DFT results

We ran TASK on r2SCAN+rVV10 geometries on the TiN/o-Hf₀.₅Zr₀.₅O₂/TiN stack in short circuit ((001)-oriented Pca2_1 film, Ti-terminated (111) electrodes) (8 cation planes thick, ordered alloy, rock-salt TiN strained to fit the film, abrupt single-domain model, polarization counted from cubic fluorite, with Zr in place of all the outermost cations at its top interface, polarized toward the top interface) (remark: not checked against measurements) and found that its out-of-plane electric field in the film (negative if it opposes the polarization) is -3.9 MV/cm.